First-principles data

Q: What does r2SCAN+rVV10 give for an O dangling bond (backed by one Hf) with added H near the interface of amorphous HfO2 on monolayer WS2 (2.0 Å into the amorphous HfO2 from interface 1) (remark: one site in one model; this method missed its lab check)?
A: The O–H separation at charge state 0 is 0.974 Å, the ωe of the O-H stretch, charge state 0 is 3536 cm-1, the anharmonic ν(O-H), q = 0 is 3273 cm-1, the O-D stretch frequency in the harmonic approximation, charge state 0 is 2574 cm-1 and the O-D stretch frequency including anharmonicity, defect charge 0 is 2436 cm-1.